{"compound": "C interstitial at the asymmetric Σ33 (-2 -13 5)/(-3 -3 2) grain boundary in bcc Mo (misorientation angle 33.6°)", "system": "MLIP stability rank 56/76 (rank 1 most stable), solute coverage 0.72 atoms/nm²", "method": "PBEsol", "remark": "not checked against measurements", "segregation energy vs. lowest-energy bulk site in Mo (E_seg < 0: bound) [eV]": -0.29}